Simulation summary

Formula; Case; Method; Remark; Result
α-cristobalite SiO2(101) with 4.9 single silanols per nm²; "C atom (in a molecule with no bond to the surface; bonded to 3 H and N; one of 8 alike) of intact adsorbed Zr(NMe2)4, coverage 0.61 per nm²"; PBEsol ΔSCF on r²SCAN+rVV10 geometries; "not checked against measurements; at best metastable, as a reacted form is lower"; C 1s core-level shift (CLS) vs. gas-phase Zr(NMe2)4 C bonded to 3 H and N, mean of 8 alike atoms 0.35 eV
amorphous Al2O3 with 7.2 OH per nm²; "C atom (in a molecule with no bond to the surface; bonded to 2 F and 2 C; one of 4 alike) of intact adsorbed octafluorocyclobutane, coverage 0.90 per nm²"; HSE06 ΔSCF on r²SCAN+rVV10 geometries; "not checked against measurements; one small patch, and a learned potential made the glass; the surface is metastable, as it has a lower form; a bond of the surface opens"; core-level C 1s binding-energy shift (relative to C bonded to 2 F and 2 C in gaseous C4F8) -0.89 eV
hydroxylated (-111) surface of monoclinic HfO2 with 2.3 terminal and 2.3 bridging OH groups per nm²; "C atom (in C6H14O3V; bonded to 3 H and C; one of 4 alike) of the adsorbed product of the step O-H* + VO(OiPr)3 → O-VO(OiPr)2* + iPrOH, θ = 0.76 nm⁻²"; HSE06 ΔSCF on r²SCAN+rVV10 geometries; "not checked against measurements; the product may have lower forms"; core-level C 1s binding-energy shift (relative to C bonded to 3 H and C in gaseous VO(OiPr)3) -0.68 eV
NH2/H-terminated AlN(10-10) (one NH2 on each top-layer Al, one H on each top-layer N); "C atom (in C5H5Mg; bonded to H, 2 C and Mg; one of 3 alike) of the adsorbed product of the step N-H* + MgCp2 → N-Mg(C5H5)* + CpH, θ = 1.08 nm⁻²"; HSE06 ΔSCF on r²SCAN+rVV10 geometries; "not checked against measurements; the product may have lower forms"; shift in carbon 1s binding energy from that of carbon bonded to H, 2 C and Mg in gaseous bis(cyclopentadienyl)magnesium -1.44 eV